Task: estimate the PBE0 result for Sn2PbGeSeTe3 (Pm) (remark: doubtful: it includes the strain energy of another functional's geometry).
Answer: alloy formation enthalpy from the R3m parent compounds Sn2Ge2SeTe3 and Sn2Pb2SeTe3 -1.722 meV/atom

Task: estimate the PBE0 result for Sn4Pb3GeSe2Te6 (#6) (remark: doubtful: it includes the strain energy of another functional's geometry).
Answer: alloy formation enthalpy from the R3m parent compounds Sn2Ge2SeTe3 and Sn2Pb2SeTe3 1.757 meV/atom